DFT results

Ga2CuY (Cmmm, No. 65) / r²SCAN / nearest neighbours (Cu–Ga) 2.37 Å / nearest neighbours (Y–Cu) 3.11 Å